{"compound": "MgOSr₃", "space_group": "Pm3̄m", "system": "B_O, 1 out of 8", "method": "r²SCAN", "substitution energy [eV]": 7.99}
{"compound": "F₅SrZn", "space_group": "C2/c", "system": "La_Sr, 1 out of 4", "method": "GGA-PBEsol", "substitution energy [eV]": -4.86}
{"compound": "Se₄TiZr", "space_group": "P2/m", "system": "As_Se (next to 1 Ti and 2 Zr), 1 out of 16", "method": "r²SCAN+D3(BJ)", "substitution energy [eV]": 1.94}
{"compound": "Y2V2O7", "space_group": "Fd-3m", "system": "In substituting for V, 1 in 8", "method": "LDA", "remark": "doubtful: it includes the strain energy of another functional's geometry", "substitution energy [eV]": 2.96}
{"compound": "Ag4TeO4S", "space_group": "P213", "system": "Au substituting for Ag (6-fold site), 1 in 16", "method": "MS1", "remark": "doubtful: it includes the strain energy of another functional's geometry", "substitution energy [eV]": 0.37}
{"compound": "AuCIrSr₂", "space_group": "P4/mmm", "system": "P_C, 1 out of 6", "method": "OFR2", "remark": "doubtful: it includes the strain energy of another functional's geometry", "substitution energy [eV]": -0.75}
{"compound": "BaCaLi₂P₂", "space_group": "P3̄m1", "system": "Sr_Ba, 1 out of 4", "method": "LDA", "remark": "doubtful: it includes the strain energy of another functional's geometry", "substitution energy [eV]": -0.09}
{"compound": "ZrWO4", "space_group": "I41/amd", "system": "Ta substituting for Zr, 1 in 4", "method": "HSE", "remark": "doubtful: it includes the strain energy of another functional's geometry", "substitution energy [eV]": 3.30}
{"compound": "Au", "space_group": "C2/m", "system": "Pd substituting for Au (site 2 of 2), 1 in 27", "method": "GGA-PBEsol", "substitution energy [eV]": -0.31}
{"compound": "CHfNTa", "space_group": "P3m1", "system": "B_C, 1 out of 9", "method": "HSE", "substitution energy [eV]": 0.87}
{"compound": "TiTaAl4", "space_group": "I-4m2", "system": "Sn substituting for Al (next to 8 Al and 4 Ti), 1 in 16", "method": "GGA-PBEsol", "substitution energy [eV]": 0.80}
{"compound": "Sr2FeGa3", "space_group": "P63/mmc", "system": "Ni substituting for Fe, 1 in 6", "method": "r²SCAN", "remark": "not the ground state; doubtful", "substitution energy [eV]": -0.70}
{"compound": "As₂Se₃", "space_group": "C2/m", "system": "Ir_As (3-fold site), 1 out of 12", "method": "HSE", "remark": "doubtful: it includes the strain energy of another functional's geometry", "substitution energy [eV]": 0.15}
{"compound": "Mg₂NaP₂Rb", "space_group": "P4mm", "system": "Cs_Rb, 1 out of 8", "method": "PET-OMat-S (machine-learned potential)", "substitution energy [eV]": 0.05}
{"compound": "CuGaTe₄Zn₂", "space_group": "I4̄2m", "system": "Sb_Te, 1 out of 16", "method": "r²SCAN+D3(BJ)+SOC", "remark": "doubtful: it includes the strain energy of another functional's geometry", "substitution energy [eV]": 1.11}
{"compound": "SnSi9", "space_group": "Cm", "system": "Al substituting for Si (site 4 of 5), 1 in 45", "method": "r²SCAN", "remark": "doubtful", "substitution energy [eV]": 0.59}
{"compound": "Al₄C₅Zr₂", "space_group": "R3̄m", "system": "Au_Zr, 1 out of 8", "method": "HSE", "remark": "doubtful: it includes the strain energy of another functional's geometry", "substitution energy [eV]": 7.62}
{"compound": "Ta2CrRu", "space_group": "Fm-3m", "system": "Mn substituting for Ru, 1 in 8", "method": "TM", "remark": "doubtful: it includes the strain energy of another functional's geometry", "substitution energy [eV]": 0.31}
{"compound": "O₈W₃", "space_group": "P2/c", "system": "Ta_W (site 1 of 2), 1 out of 12", "method": "r²SCAN+D3(BJ)-ATM", "substitution energy [eV]": -3.11}
{"compound": "SiTe", "space_group": "R-3m", "system": "Al substituting for Si, 1 in 14", "method": "optB86b-vdW", "remark": "doubtful: it includes the strain energy of another functional's geometry", "substitution energy [eV]": -0.68}
{"compound": "CoTi", "space_group": "Pm3̄m", "system": "Pd_Co, 1 out of 16", "method": "GGA-PBEsol", "substitution energy [eV]": 0.19}
{"compound": "In₃Zn₃Zr₂", "space_group": "Pmmm", "system": "Mo_Zr, 1 out of 8", "method": "r²SCAN", "substitution energy [eV]": 2.29}
{"compound": "HfNb2C3", "space_group": "P-3m1", "system": "W substituting for Nb, 1 in 8", "method": "GGA-PBEsol", "substitution energy [eV]": 1.43}
{"compound": "alpha-CdP₂", "system": "Br_P (site 2 of 2), 1 out of 16", "method": "PET-OMat-S (machine-learned potential)", "substitution energy [eV]": 0.25}
{"compound": "A15 Mo3Si", "space_group": "Pm-3n", "system": "Cr substituting for Si, 1 in 8", "method": "rMS-RPBEl", "remark": "doubtful: it includes the strain energy of another functional's geometry", "substitution energy [eV]": 1.98}
{"compound": "O₄Pb₃", "space_group": "P4₂/mbc", "system": "Na_Pb (6-fold site), 1 out of 12", "method": "HSE", "remark": "doubtful: it includes the strain energy of another functional's geometry", "substitution energy [eV]": 3.39}
{"compound": "Pd2Au5Zn", "space_group": "Pbam", "system": "Pt substituting for Au (site 3 of 3), 1 in 20", "method": "r²SCAN", "substitution energy [eV]": 0.17}
{"compound": "HfIn₆Zr₅", "space_group": "Immm", "system": "Sc_Zr (site 3 of 3), 1 out of 15", "method": "PET-OMat-S (machine-learned potential)", "substitution energy [eV]": -0.13}
{"compound": "tetragonal CaO₄W", "system": "Au_W, 1 out of 8", "method": "SOGGA", "remark": "doubtful: it includes the strain energy of another functional's geometry", "substitution energy [eV]": 13.05}
{"compound": "AgAl₃Y₂Zn₄", "space_group": "C222", "system": "Co_Zn (site 2 of 3), 1 out of 12", "method": "GGA-PBEsol", "remark": "doubtful", "substitution energy [eV]": 0.14}
{"compound": "tetragonal zircon BiVO4", "space_group": "I41/amd", "system": "In substituting for Bi, 1 in 8", "method": "WC", "substitution energy [eV]": 0.15}
{"compound": "Al₄CuRh₃", "space_group": "Pmmm", "system": "Li_Cu, 1 out of 4", "method": "r²SCAN+rVV10", "substitution energy [eV]": 0.01}